1. Cs1 P1 S4 Sn1 in Pnma, CB electrons: r2SCAN + spin-orbit coupling Seebeck coefficient at 600 K (doping 1e+18 per cm³) -675 μV/K, Seebeck coefficient at 600 K (doping 1e+19 per cm³) -477 μV/K, Seebeck coefficient at 600 K (doping 1e+20 per cm³) -279 μV/K, Seebeck coefficient at 600 K (doping 1e+21 per cm³) -89 μV/K
2. Al2 Se3 in Cc, CB electrons: r2SCAN + spin-orbit coupling Seebeck coefficient at 600 K (doping 1e+18 per cm³) -487 μV/K, Seebeck coefficient at 600 K (doping 1e+19 per cm³) -306 μV/K, Seebeck coefficient at 600 K (doping 1e+20 per cm³) -195 μV/K, Seebeck coefficient at 600 K (doping 1e+21 per cm³) -86 μV/K
3. defect chalcopyrite MgGa₂Se₄, hole transport: r2SCAN + spin-orbit coupling Seebeck coefficient at 600 K (doping 1e+18 per cm³) 682 μV/K, Seebeck coefficient at 600 K (doping 1e+19 per cm³) 484 μV/K, Seebeck coefficient at 600 K (doping 1e+20 per cm³) 290 μV/K, Seebeck coefficient at 600 K (doping 1e+21 per cm³) 125 μV/K
4. Bi1 O9 P3 in P2₁/c, hole transport: r2SCAN + spin-orbit coupling Seebeck coefficient at 600 K (doping 1e+18 per cm³) 694 μV/K, Seebeck coefficient at 600 K (doping 1e+19 per cm³) 496 μV/K, Seebeck coefficient at 600 K (doping 1e+20 per cm³) 299 μV/K, Seebeck coefficient at 600 K (doping 1e+21 per cm³) 115 μV/K
5. Ag1 In1 Mg1 Se3 in Cm, CB electrons: HSE06 + spin-orbit coupling Seebeck coefficient at 600 K (doping 1e+18 per cm³) -345 μV/K, Seebeck coefficient at 600 K (doping 1e+19 per cm³) -163 μV/K, Seebeck coefficient at 600 K (doping 1e+20 per cm³) -51 μV/K
6. Cu1 Sc1 Te2 in C2/m, hole transport: r2SCAN + spin-orbit coupling (remark: The undoped crystal's own electrons and holes change the coefficient by 10 μV/K or more up to 10¹⁸ per cm³ at 300 K, up to 10¹⁹ at 600 K and up to 10²⁰ at 900 K, and the second set's often at heavier doping and lower temperature too. Those values hang on the gap, and on giving electrons and holes the same relaxation time. r2SCAN usually makes a gap too narrow. HSE06 gives these bands a gap of 0.48 eV) Seebeck coefficient at 600 K (doping 1e+18 per cm³) 60 μV/K, Seebeck coefficient at 600 K (doping 1e+19 per cm³) 110 μV/K, Seebeck coefficient at 600 K (doping 1e+20 per cm³) 131 μV/K
7. F6 Mg1 Pd1 in R-3, CB electrons: r2SCAN + spin-orbit coupling (remark: The electrons are so heavy that they may hop rather than move in bands, which the calculation assumes) Seebeck coefficient at 600 K (doping 1e+18 per cm³) -857 μV/K, Seebeck coefficient at 600 K (doping 1e+19 per cm³) -659 μV/K, Seebeck coefficient at 600 K (doping 1e+20 per cm³) -460 μV/K, Seebeck coefficient at 600 K (doping 1e+21 per cm³) -261 μV/K
8. chalcopyrite ZnGeP₂ in I-42d, CB electrons: HSE06 + spin-orbit coupling Seebeck coefficient at 600 K (doping 1e+18 per cm³) -602 μV/K, Seebeck coefficient at 600 K (doping 1e+19 per cm³) -405 μV/K, Seebeck coefficient at 600 K (doping 1e+20 per cm³) -224 μV/K, Seebeck coefficient at 600 K (doping 1e+21 per cm³) -106 μV/K
9. elpasolite Cs₂NaYF₆, hole transport: HSE06 + spin-orbit coupling (remark: The holes are so heavy that they may hop rather than move in bands, which the calculation assumes) Seebeck coefficient at 600 K (doping 1e+18 per cm³) 906 μV/K, Seebeck coefficient at 600 K (doping 1e+19 per cm³) 707 μV/K, Seebeck coefficient at 600 K (doping 1e+20 per cm³) 509 μV/K, Seebeck coefficient at 600 K (doping 1e+21 per cm³) 314 μV/K
10. Ba1 Pt1 Si1 in P2₁3, hole transport: HSE06 + spin-orbit coupling Seebeck coefficient at 600 K (doping 1e+18 per cm³) 13 μV/K, Seebeck coefficient at 600 K (doping 1e+19 per cm³) 13 μV/K, Seebeck coefficient at 600 K (doping 1e+20 per cm³) 13 μV/K, Seebeck coefficient at 600 K (doping 1e+21 per cm³) 13 μV/K
11. Cd1 Cu2 Ge1 Se3 Te1 in Cm, hole transport: r2SCAN + spin-orbit coupling (remark: The undoped crystal's own electrons and holes change the coefficient by 10 μV/K or more up to 10¹⁸ per cm³ at 300 K, up to 10¹⁹ at 600 K and up to 10²⁰ at 900 K, and the second set's often at heavier doping and lower temperature too. Those values, of which some even have their sign reversed, hang on the gap, and on giving electrons and holes the same relaxation time. r2SCAN usually makes a gap too narrow. HSE06 gives these bands a gap of 0.72 eV) Seebeck coefficient at 600 K (doping 1e+18 per cm³) -85 μV/K, Seebeck coefficient at 600 K (doping 1e+19 per cm³) 173 μV/K, Seebeck coefficient at 600 K (doping 1e+20 per cm³) 220 μV/K, Seebeck coefficient at 600 K (doping 1e+21 per cm³) 106 μV/K
12. IrN2 in P21/c, electrons: r2SCAN + spin-orbit coupling (remark: The undoped crystal's own electrons and holes change the coefficient by 10 μV/K or more up to 10¹⁹ per cm³ at 600 K and up to 10²⁰ at 900 K, and the second set's often at heavier doping and lower temperature too. Those values, of which some even have their sign reversed, hang on the gap, and on giving electrons and holes the same relaxation time. r2SCAN usually makes a gap too narrow. HSE06 gives these bands a gap of 1.10 eV) Seebeck coefficient at 600 K (doping 1e+18 per cm³) 175 μV/K, Seebeck coefficient at 600 K (doping 1e+19 per cm³) -369 μV/K, Seebeck coefficient at 600 K (doping 1e+20 per cm³) -358 μV/K, Seebeck coefficient at 600 K (doping 1e+21 per cm³) -175 μV/K
13. Hf2 Ni1 S4 in Cm, CB electrons: r2SCAN + spin-orbit coupling (remark: The undoped crystal's own electrons and holes change the coefficient by 10 μV/K or more up to 10¹⁸ per cm³ at 300 K, up to 10¹⁹ at 600 K and up to 10²⁰ at 900 K, and the second set's often at heavier doping and lower temperature too. Those values hang on the gap, and on giving electrons and holes the same relaxation time. r2SCAN usually makes a gap too narrow. HSE06 gives these bands a gap of 0.88 eV) Seebeck coefficient at 600 K (doping 1e+18 per cm³) -62 μV/K, Seebeck coefficient at 600 K (doping 1e+19 per cm³) -248 μV/K, Seebeck coefficient at 600 K (doping 1e+20 per cm³) -285 μV/K, Seebeck coefficient at 600 K (doping 1e+21 per cm³) -112 μV/K
14. Cu2CdSnSe2S2 in C2, electrons: r2SCAN + spin-orbit coupling (remark: The undoped crystal's own electrons and holes change the coefficient by 10 μV/K or more up to 10¹⁸ per cm³ at 600 K and up to 10¹⁹ at 900 K, and the second set's often at heavier doping and lower temperature too. Those values hang on the gap, and on giving electrons and holes the same relaxation time. r2SCAN usually makes a gap too narrow. HSE06 gives these bands a gap of 0.83 eV) Seebeck coefficient at 600 K (doping 1e+18 per cm³) -93 μV/K, Seebeck coefficient at 600 K (doping 1e+19 per cm³) -104 μV/K, Seebeck coefficient at 600 K (doping 1e+20 per cm³) -57 μV/K
15. Ba2 N3 P1 in P-1, hole transport: HSE06 + spin-orbit coupling Seebeck coefficient at 600 K (doping 1e+18 per cm³) 736 μV/K, Seebeck coefficient at 600 K (doping 1e+19 per cm³) 538 μV/K, Seebeck coefficient at 600 K (doping 1e+20 per cm³) 342 μV/K, Seebeck coefficient at 600 K (doping 1e+21 per cm³) 157 μV/K
16. Ca1 O8 P2 Ti1 in C2/m, CB electrons: r2SCAN + spin-orbit coupling Seebeck coefficient at 600 K (doping 1e+18 per cm³) -780 μV/K, Seebeck coefficient at 600 K (doping 1e+19 per cm³) -582 μV/K, Seebeck coefficient at 600 K (doping 1e+20 per cm³) -383 μV/K, Seebeck coefficient at 600 K (doping 1e+21 per cm³) -181 μV/K
17. Au1 F6 K1 in R-3m, CB electrons: HSE06 + spin-orbit coupling Seebeck coefficient at 600 K (doping 1e+18 per cm³) -856 μV/K, Seebeck coefficient at 600 K (doping 1e+19 per cm³) -657 μV/K, Seebeck coefficient at 600 K (doping 1e+20 per cm³) -459 μV/K, Seebeck coefficient at 600 K (doping 1e+21 per cm³) -259 μV/K
18. Cd1 Ga4 Sb4 Se1 in R3m, hole transport: HSE06 + spin-orbit coupling Seebeck coefficient at 600 K (doping 1e+18 per cm³) 408 μV/K, Seebeck coefficient at 600 K (doping 1e+19 per cm³) 220 μV/K, Seebeck coefficient at 600 K (doping 1e+20 per cm³) 95 μV/K
19. Cu3 P1 S4 in I-42m, hole transport: r2SCAN + spin-orbit coupling (remark: The undoped crystal's own electrons and holes change the coefficient by 10 μV/K or more up to 10¹⁸ per cm³ at 900 K, and the second set's often at heavier doping and lower temperature too. Those values hang on the gap, and on giving electrons and holes the same relaxation time. r2SCAN usually makes a gap too narrow. HSE06 gives these bands a gap of 2.11 eV) Seebeck coefficient at 600 K (doping 1e+18 per cm³) 782 μV/K, Seebeck coefficient at 600 K (doping 1e+19 per cm³) 584 μV/K, Seebeck coefficient at 600 K (doping 1e+20 per cm³) 388 μV/K, Seebeck coefficient at 600 K (doping 1e+21 per cm³) 201 μV/K
20. Ca2 Ge7 O16 in P-4b2, CB electrons: HSE06 + spin-orbit coupling Seebeck coefficient at 600 K (doping 1e+18 per cm³) -460 μV/K, Seebeck coefficient at 600 K (doping 1e+19 per cm³) -266 μV/K, Seebeck coefficient at 600 K (doping 1e+20 per cm³) -104 μV/K
21. Ca6 Se5 Te1 in C2/m, hole transport: r2SCAN + spin-orbit coupling Seebeck coefficient at 600 K (doping 1e+18 per cm³) 576 μV/K, Seebeck coefficient at 600 K (doping 1e+19 per cm³) 378 μV/K, Seebeck coefficient at 600 K (doping 1e+20 per cm³) 192 μV/K, Seebeck coefficient at 600 K (doping 1e+21 per cm³) 62 μV/K
22. Ag1 In1 Mg2 Se4 in Cm, hole transport: r2SCAN + spin-orbit coupling (remark: The undoped crystal's own electrons and holes change the coefficient by 10 μV/K or more up to 10¹⁸ per cm³ at 600 K and up to 10¹⁹ at 900 K, and the second set's often at heavier doping and lower temperature too. Those values, of which some even have their sign reversed, hang on the gap, and on giving electrons and holes the same relaxation time. r2SCAN usually makes a gap too narrow. HSE06 gives these bands a gap of 1.15 eV) Seebeck coefficient at 600 K (doping 1e+18 per cm³) 594 μV/K, Seebeck coefficient at 600 K (doping 1e+19 per cm³) 453 μV/K, Seebeck coefficient at 600 K (doping 1e+20 per cm³) 257 μV/K, Seebeck coefficient at 600 K (doping 1e+21 per cm³) 70 μV/K
23. Ag1 Bi1 K2 in Cmcm, hole transport: HSE06 + spin-orbit coupling Seebeck coefficient at 600 K (doping 1e+18 per cm³) 708 μV/K, Seebeck coefficient at 600 K (doping 1e+19 per cm³) 510 μV/K, Seebeck coefficient at 600 K (doping 1e+20 per cm³) 313 μV/K, Seebeck coefficient at 600 K (doping 1e+21 per cm³) 130 μV/K
24. cubic perovskite KCaCl₃, hole transport: r2SCAN + spin-orbit coupling Seebeck coefficient at 600 K (doping 1e+18 per cm³) 801 μV/K, Seebeck coefficient at 600 K (doping 1e+19 per cm³) 603 μV/K, Seebeck coefficient at 600 K (doping 1e+20 per cm³) 404 μV/K, Seebeck coefficient at 600 K (doping 1e+21 per cm³) 208 μV/K